DFT results

- monoclinic HfO2 [P21/c], F on O's site next to Nb on Hf's site, charge 0, spin 1, on the O site with 3 Hf at a mean 2.08 Å, about C1 symmetry, nucleus: Nb with 6 O at 2.09 to 2.27 Å and 1 F at 2.22 Å, part of the defect and with the most spin: DD-PBE0 on HSE06 geometries (remark: not checked against measurements) eQV_zz/h of the ⁹³Nb nucleus -48.1 MHz
- TaCl₅* on Si-terminated TaSi₂(10-12) precovered with 11.8 Si*/nm², 1.53 nm² cell: rev-vdW-DF2 (remark: a ligand has nearly left the adsorbed molecule) shortest Ta–Si bond length between adsorbate and surface 2.73 Å, shortest Cl–Si bond length between adsorbate and surface 2.17 Å, longest intra-adsorbate Ta-Cl bond length 2.86 Å
- the reaction Ru(acac)3* → Ru(acac)2* + acac* on Ru(0001) precovered with 15.7 Zn per nm², 1.59 nm² cell, acac: acetylacetonate: r²SCAN+rVV10//rev-vdW-DF2 (remark: the same calculation in rev-vdW-DF2 missed its lab check on clean surfaces' barriers; DFT didn't follow the whole path; it binds differently on the clean surface; the clean surface's value is doubtful) difference in gas-referenced transition-state energy between the covered and clean surfaces (covered − clean) 3.15 eV
- a single Mn adatom at a B step (with a triangular microfacet) of Re(0001): transition-state theory on PBEsol with r²SCAN+rVV10's prefactor (remark: the same calculation in r2SCAN+rVV10 missed its lab check on barriers) jump rate per path over the step edge to the lower terrace at 25 °C 56000 s⁻¹, jump rate per path over the step edge to the lower terrace at 100 °C 1.7e+06 s⁻¹, jump rate per path over the step edge to the lower terrace at 250 °C 8.2e+07 s⁻¹, jump rate per path over the step edge to the lower terrace at 400 °C 7.1e+08 s⁻¹
- near-interface O vacancy in polar-face SiO₂/4H-SiC interface model 4, 5.1 Å into the amorphous SiO2 from interface 1, the Si face, (0001), of 4H-SiC against SiO2, total charge 0, reaction: Si-Si + a free H atom → Si• + H-Si, or a bridge of H: RPBE (remark: one path at one site in one model; may include a change elsewhere in the stack; the start is hardly a minimum; not checked against measurements) E_initial (ref. neutral site + isolated H atom) 0.19 eV
- initially bare TiN(100), then modified (N replaced by 2 O: 5.6 per nm²), recoil ejection of TiO from the surface, kick along the outward normal to the group TiO as a whole with ligands that it shared with its neighbours, which has 1 Ti-N, 3 Ti-O and 1 O-Ti bonds to the surface and whose Ti is outermost, 0.71 nm² cell at 0 K: r²SCAN+rVV10 on r²SCAN geometries (remark: not checked against measurements) energy to remove a neutral TiO fragment to infinity without any relaxation 13.12 eV
- amorphous mixed oxide of indium, gallium and zinc in the atomic proportions 2:1:3, Zn atom (bonded to 4 O; to 5 O without the defect; 3.58 Å from the defect) at interstitial H (charge +1; as a hydroxyl; nearest metals Zn at 2.4 Å, Ga at 2.4 Å, In at 2.4 Å, Zn at 2.6 Å and In at 2.7 Å): HSE06 on r²SCAN geometries (remark: such values missed their lab check; a learned potential made the glass; includes a lasting rearrangement of the glass) ⁶⁷Zn NQCC (C_Q) 26.1 MHz
- Ca/Ta co-substituted Pca2₁ Hf₀.₅Zr₀.₅O₂ (Ca on 6.25% of cation sites, Ta on 12.5% of cation sites), stress-free, one quasi-random Hf13Zr13Ta4Ca2O64 cell, uniform polarization reversal with the polar and spacer layers swapping roles: HSE06 on r²SCAN+rVV10 geometries (remark: not checked against measurements) ΔE_sw (switching barrier) 44.6 meV per formula unit
- gaseous Nb((CH3)3CN)(N(CH3)2)3, 10 Pa in 100 Pa of N2: unimolecular rate theory on PBE0-D3(BJ) (remark: the same calculation in ωB97M-V missed its lab check on main-group rates) upper bound on the total one-step unimolecular decomposition rate constant, as log10(k/s⁻¹), at 300 °C -1.6, upper bound on the total one-step unimolecular decomposition rate constant, as log10(k/s⁻¹), at 400 °C 1.5
- sublimation In2(C8H18As)2(Et)4(s) → In2(C8H18As)2(Et)4(g) (C8H18As has SMILES CC(C)(C)[As-]C(C)(C)C), molecular crystal, space group P2/c, 2 formula units per primitive cell: rev-vdW-DF2 (remark: this method missed its lab check on differences between like compounds) zero-point energy difference (gas − solid) -3.2 kJ mol⁻¹
- an As dangling bond (backed by one As, one Ga and one In) near the interface of Al2O3 on As-terminated In0.5Ga0.5As(001), 1.4 Å into the In0.5Ga0.5As from interface 2, the lower As-terminated (001) face of In0.5Ga0.5As against Al2O3, total charge 0, reaction: As-H + H′2 → As-H′ + HH′: HISS (remark: one path at one site in one model; an end point may not be fully relaxed; more than one step, with one saddle converged; not checked against measurements) backward barrier 1.04 eV
- amorphous In-Zn oxide (In:Zn = 2:1), O atom (neighbours In at 2.06 Å (which has 5 O), In at 2.09 Å (5 O), In at 2.13 Å (5 O)), defect-free, quenched sample 8, 1 eV broadening, energy scale calibrated to ZnO's measured peak: r²SCAN with a full core hole (remark: such values missed their lab check; a learned potential made the glass) onset energy of the oxygen K-edge NEXAFS spectrum at the 0.25 Mb level 531.50 eV, E_centroid (O K-edge XAS, 528–548 eV) 538.02 eV, E_peak (O K-edge XAS, peak 1 of 3) 532.8 eV, position of the 2nd of 3 oxygen K-edge absorption peaks 535.1 eV, O K-edge XANES peak position (peak 3 of 3) 536.7 eV
- glassy Na₂Si₂O₅, reaction Na-O + NH3 → Na-NH2 + H-O of one molecule with one Na-O bond, at one 2.24 Å bond picked as typical, with the attacked Na bonded to 5 O, and the leaving O to 1 Si and 3 Na at angles of 86°, 116° and 120° to the bond, before the molecule comes: r²SCAN+rVV10 (remark: a learned potential made the glass) net Bader charge of the sodium atom under attack 0.88 e, partial charge (Bader) on the leaving O -1.61 e
- 2H-MoTe2 [P63/mmc], Zn on Mo's site, with the pure elements as reservoirs: rev-vdW-DF2 with HSE06 band edges (remark: not converged with the cell's size; not checked against measurements) formation energy with the Fermi level at midgap 2.75 eV, most stable charge state with the Fermi level at midgap 0.00 e
- amorphous Ga-Zn-O with Ga:Zn = 5:1, Ga atom (neighbours O at 1.88, 1.92, 1.93, 1.94 and 1.97 Å; nearest metal Ga at 2.79 Å; 2.29 Å from the defect) at interstitial H (charge +1; as a hydroxyl; nearest metals Ga at 2.3 Å, Ga at 2.3 Å, Ga at 2.5 Å, Ga at 3.3 Å and Ga at 3.3 Å): HSE06 ΔSCF on r²SCAN geometries (remark: not checked against measurements; a learned potential made the glass; without the cell's charged background, about 0.2 eV higher per unit of positive charge) E_B(Ga 2p) − ⟨E_B(Ga 2p, defect-free film)⟩ 0.38 eV
- oxygen vacancy with 2 incorporated fluorine atoms near the interface of monoclinic HfO₂(001) on amorphous SiO₂, 0.8 Å into the monoclinic HfO2 from interface 2: r2SCAN (remark: one site in one model; a lower state of another sort isn't counted; not checked against measurements) passivation reaction energy (negative if exothermic) exchanging atoms with F2 molecules (Fermi level at mid-gap of monoclinic HfO2) -9.87 eV, passivation reaction energy (negative if exothermic) from 2 HF, releasing H2 (Fermi level at mid-gap of monoclinic HfO2) -4.23 eV